Calculated properties

V3W3Si2 [R32] was studied in PBEsol+DMFT at 600 K with a fixed double counting, where its magnetic ions' share of the states at the poorer edge of the gap by DMFT, taken as 0 if there is no gap or a wide band sets it equals 0.00 %.